Simulation summary

| Compound | Symmetry | System | Theory | Result |
|---|---|---|---|---|
| Sr6GaGe | Amm2 | - | r²SCAN | energy of formation -0.30 eV per atom |
| Sr2RhIr3 | #166 | - | PBEsol | net moment 0.00 μB per atom |
| ordered Zr0.5Ti0.5Nb3 | #166 | - | r²SCAN | volume 18.4 Å³ per atom |
| RhSn2 | #140 | compare: structure | PBE against the same structure | energy in PBE above the lower structure in its try's report 12 meV per atom |